Sn2Pb2SeSTe2 [No. 6], (001) biaxial strain, ε_∥ = +1%, ε_⊥ = 0 | LAK | calculated smallest direct gap 0.709 eV
copper diphosphide [No. 14], under +0.75% shear between [010] and [001] | LDA | calculated smallest direct gap 0.821 eV